Computed values

* tetragonal ZnF2, electrons in the conduction band: HSE06 with spin–orbit coupling thermoelectric power at 300 K and a carrier density of 1e+18 cm⁻³ -392 uV/K, thermoelectric power at 300 K and a carrier density of 1e+19 cm⁻³ -203 uV/K, thermoelectric power at 300 K and a carrier density of 1e+20 cm⁻³ -63 uV/K
* Zr(AsO4)F (space group C2/m), hole-type charge carriers: r²SCAN with spin–orbit coupling (remark: The holes are so heavy that they may hop rather than move in bands, which the calculation assumes) thermoelectric power at 300 K and a carrier density of 1e+18 cm⁻³ 793 uV/K, thermoelectric power at 300 K and a carrier density of 1e+19 cm⁻³ 595 uV/K, thermoelectric power at 300 K and a carrier density of 1e+20 cm⁻³ 396 uV/K, thermoelectric power at 300 K and a carrier density of 1e+21 cm⁻³ 196 uV/K
* KLiTe (space group P4/nmm), electrons: HSE06 with spin–orbit coupling thermoelectric power at 300 K and a carrier density of 1e+18 cm⁻³ -319 uV/K, thermoelectric power at 300 K and a carrier density of 1e+19 cm⁻³ -139 uV/K, thermoelectric power at 300 K and a carrier density of 1e+20 cm⁻³ -40 uV/K
* Sr2CaUO6 (space group P21/c), electrons in the conduction band: HSE06 with spin–orbit coupling (remark: The electrons are so heavy that they may hop rather than move in bands, which the calculation assumes) thermoelectric power at 300 K and a carrier density of 1e+18 cm⁻³ -789 uV/K, thermoelectric power at 300 K and a carrier density of 1e+19 cm⁻³ -590 uV/K, thermoelectric power at 300 K and a carrier density of 1e+20 cm⁻³ -392 uV/K, thermoelectric power at 300 K and a carrier density of 1e+21 cm⁻³ -190 uV/K
* YWN3 (space group C2/c), hole-type charge carriers: r²SCAN with spin–orbit coupling thermoelectric power at 300 K and a carrier density of 1e+18 cm⁻³ 542 uV/K, thermoelectric power at 300 K and a carrier density of 1e+19 cm⁻³ 345 uV/K, thermoelectric power at 300 K and a carrier density of 1e+20 cm⁻³ 157 uV/K, thermoelectric power at 300 K and a carrier density of 1e+21 cm⁻³ 50 uV/K
* Sr6SbP3 (space group P21/m), hole-type charge carriers: HSE06 with spin–orbit coupling thermoelectric power at 300 K and a carrier density of 1e+18 cm⁻³ 580 uV/K, thermoelectric power at 300 K and a carrier density of 1e+19 cm⁻³ 382 uV/K, thermoelectric power at 300 K and a carrier density of 1e+20 cm⁻³ 186 uV/K, thermoelectric power at 300 K and a carrier density of 1e+21 cm⁻³ 6 uV/K
* Mg3SeS2 (space group Immm), hole-type charge carriers: r²SCAN with spin–orbit coupling thermoelectric power at 300 K and a carrier density of 1e+18 cm⁻³ 580 uV/K, thermoelectric power at 300 K and a carrier density of 1e+19 cm⁻³ 382 uV/K, thermoelectric power at 300 K and a carrier density of 1e+20 cm⁻³ 192 uV/K, thermoelectric power at 300 K and a carrier density of 1e+21 cm⁻³ 52 uV/K
* Ca3(BH4)3(BO3) (space group Cmc21), hole-type charge carriers: HSE06 with spin–orbit coupling thermoelectric power at 300 K and a carrier density of 1e+18 cm⁻³ 637 uV/K, thermoelectric power at 300 K and a carrier density of 1e+19 cm⁻³ 439 uV/K, thermoelectric power at 300 K and a carrier density of 1e+20 cm⁻³ 246 uV/K, thermoelectric power at 300 K and a carrier density of 1e+21 cm⁻³ 83 uV/K
* Na3BiO3 (space group I-43m), hole-type charge carriers: HSE06 with spin–orbit coupling (remark: The holes are so heavy that they may hop rather than move in bands, which the calculation assumes) thermoelectric power at 300 K and a carrier density of 1e+18 cm⁻³ 823 uV/K, thermoelectric power at 300 K and a carrier density of 1e+19 cm⁻³ 625 uV/K, thermoelectric power at 300 K and a carrier density of 1e+20 cm⁻³ 426 uV/K, thermoelectric power at 300 K and a carrier density of 1e+21 cm⁻³ 224 uV/K
* SrZrSiO5 (space group C2/c), electrons in the conduction band: HSE06 with spin–orbit coupling thermoelectric power at 300 K and a carrier density of 1e+18 cm⁻³ -527 uV/K, thermoelectric power at 300 K and a carrier density of 1e+19 cm⁻³ -331 uV/K, thermoelectric power at 300 K and a carrier density of 1e+20 cm⁻³ -153 uV/K, thermoelectric power at 300 K and a carrier density of 1e+21 cm⁻³ -59 uV/K
* Bi6O8S (space group R-3), electrons in the conduction band: r²SCAN with spin–orbit coupling thermoelectric power at 300 K and a carrier density of 1e+18 cm⁻³ -514 uV/K, thermoelectric power at 300 K and a carrier density of 1e+19 cm⁻³ -318 uV/K, thermoelectric power at 300 K and a carrier density of 1e+20 cm⁻³ -140 uV/K, thermoelectric power at 300 K and a carrier density of 1e+21 cm⁻³ -35 uV/K
* In2Te2Se (space group I41md), electrons: r²SCAN with spin–orbit coupling thermoelectric power at 300 K and a carrier density of 1e+18 cm⁻³ -475 uV/K, thermoelectric power at 300 K and a carrier density of 1e+19 cm⁻³ -296 uV/K, thermoelectric power at 300 K and a carrier density of 1e+20 cm⁻³ -150 uV/K, thermoelectric power at 300 K and a carrier density of 1e+21 cm⁻³ -45 uV/K
* Mg2Ir5AlB2 (space group P4/mbm), holes: r²SCAN with spin–orbit coupling (remark: The undoped crystal's own electrons and holes change the coefficient by 10 μV/K or more up to 10²¹ per cm³ at 300 K, up to 10²¹ at 600 K and up to 10²¹ at 900 K, and the second set's often at heavier doping and lower temperature too. Those values hang on the overlap, and on giving electrons and holes the same relaxation time. r2SCAN can close a real gap) thermoelectric power at 300 K and a carrier density of 1e+18 cm⁻³ 7 uV/K, thermoelectric power at 300 K and a carrier density of 1e+19 cm⁻³ 7 uV/K, thermoelectric power at 300 K and a carrier density of 1e+20 cm⁻³ 6 uV/K, thermoelectric power at 300 K and a carrier density of 1e+21 cm⁻³ 4 uV/K
* PtS4F (space group P-1), hole-type charge carriers: HSE06 with spin–orbit coupling thermoelectric power at 300 K and a carrier density of 1e+18 cm⁻³ 544 uV/K, thermoelectric power at 300 K and a carrier density of 1e+19 cm⁻³ 349 uV/K, thermoelectric power at 300 K and a carrier density of 1e+20 cm⁻³ 178 uV/K, thermoelectric power at 300 K and a carrier density of 1e+21 cm⁻³ 78 uV/K
* YCuHfS4 (space group Imma), hole-type charge carriers: r²SCAN with spin–orbit coupling (remark: The undoped crystal's own electrons and holes change the coefficient by 10 μV/K or more up to 10¹⁹ per cm³ at 600 K and up to 10²⁰ at 900 K, and the second set's often at heavier doping and lower temperature too. Those values, of which some even have their sign reversed, hang on the gap, and on giving electrons and holes the same relaxation time. r2SCAN usually makes a gap too narrow. HSE06 gives these bands a gap of 0.99 eV) thermoelectric power at 300 K and a carrier density of 1e+18 cm⁻³ 442 uV/K, thermoelectric power at 300 K and a carrier density of 1e+19 cm⁻³ 255 uV/K, thermoelectric power at 300 K and a carrier density of 1e+20 cm⁻³ 111 uV/K, thermoelectric power at 300 K and a carrier density of 1e+21 cm⁻³ 61 uV/K
* SrAgSF (space group P4/nmm), hole-type charge carriers: HSE06 with spin–orbit coupling thermoelectric power at 300 K and a carrier density of 1e+18 cm⁻³ 644 uV/K, thermoelectric power at 300 K and a carrier density of 1e+19 cm⁻³ 446 uV/K, thermoelectric power at 300 K and a carrier density of 1e+20 cm⁻³ 249 uV/K, thermoelectric power at 300 K and a carrier density of 1e+21 cm⁻³ 70 uV/K
* CaPtTeO6 (space group P312), hole-type charge carriers: r²SCAN with spin–orbit coupling (remark: The holes are so heavy that they may hop rather than move in bands, which the calculation assumes) thermoelectric power at 300 K and a carrier density of 1e+18 cm⁻³ 809 uV/K, thermoelectric power at 300 K and a carrier density of 1e+19 cm⁻³ 610 uV/K, thermoelectric power at 300 K and a carrier density of 1e+20 cm⁻³ 412 uV/K, thermoelectric power at 300 K and a carrier density of 1e+21 cm⁻³ 214 uV/K
* CdIn4Sb4Se (space group R3m), hole-type charge carriers: HSE06 with spin–orbit coupling thermoelectric power at 300 K and a carrier density of 1e+18 cm⁻³ 255 uV/K, thermoelectric power at 300 K and a carrier density of 1e+19 cm⁻³ 106 uV/K, thermoelectric power at 300 K and a carrier density of 1e+20 cm⁻³ 35 uV/K
* Sr6SnO8 (space group Fm-3m), hole-type charge carriers: r²SCAN with spin–orbit coupling thermoelectric power at 300 K and a carrier density of 1e+18 cm⁻³ 722 uV/K, thermoelectric power at 300 K and a carrier density of 1e+19 cm⁻³ 524 uV/K, thermoelectric power at 300 K and a carrier density of 1e+20 cm⁻³ 326 uV/K, thermoelectric power at 300 K and a carrier density of 1e+21 cm⁻³ 133 uV/K
* BiAsS3 (space group Pnma), electrons: r²SCAN with spin–orbit coupling (remark: The undoped crystal's own electrons and holes change the coefficient by 10 μV/K or more up to 10¹⁸ per cm³ at 900 K, and the second set's often at heavier doping and lower temperature too. Those values hang on the gap, and on giving electrons and holes the same relaxation time. r2SCAN usually makes a gap too narrow. HSE06 gives these bands a gap of 1.29 eV) thermoelectric power at 300 K and a carrier density of 1e+18 cm⁻³ -464 uV/K, thermoelectric power at 300 K and a carrier density of 1e+19 cm⁻³ -270 uV/K, thermoelectric power at 300 K and a carrier density of 1e+20 cm⁻³ -102 uV/K, thermoelectric power at 300 K and a carrier density of 1e+21 cm⁻³ -17 uV/K
* SnF4 (space group I4/mmm), electrons in the conduction band: r²SCAN with spin–orbit coupling thermoelectric power at 300 K and a carrier density of 1e+18 cm⁻³ -421 uV/K, thermoelectric power at 300 K and a carrier density of 1e+19 cm⁻³ -229 uV/K, thermoelectric power at 300 K and a carrier density of 1e+20 cm⁻³ -77 uV/K
* SrBiO2I (space group Cmcm), hole-type charge carriers: r²SCAN with spin–orbit coupling thermoelectric power at 300 K and a carrier density of 1e+18 cm⁻³ 655 uV/K, thermoelectric power at 300 K and a carrier density of 1e+19 cm⁻³ 457 uV/K, thermoelectric power at 300 K and a carrier density of 1e+20 cm⁻³ 263 uV/K, thermoelectric power at 300 K and a carrier density of 1e+21 cm⁻³ 102 uV/K
* Sr2CaO3 (space group Fddd), hole-type charge carriers: r²SCAN with spin–orbit coupling thermoelectric power at 300 K and a carrier density of 1e+18 cm⁻³ 684 uV/K, thermoelectric power at 300 K and a carrier density of 1e+19 cm⁻³ 487 uV/K, thermoelectric power at 300 K and a carrier density of 1e+20 cm⁻³ 299 uV/K, thermoelectric power at 300 K and a carrier density of 1e+21 cm⁻³ 151 uV/K
* Bi2WO6 (space group P42/mnm), electrons in the conduction band: HSE06 with spin–orbit coupling thermoelectric power at 300 K and a carrier density of 1e+18 cm⁻³ -482 uV/K, thermoelectric power at 300 K and a carrier density of 1e+19 cm⁻³ -286 uV/K, thermoelectric power at 300 K and a carrier density of 1e+20 cm⁻³ -116 uV/K, thermoelectric power at 300 K and a carrier density of 1e+21 cm⁻³ -34 uV/K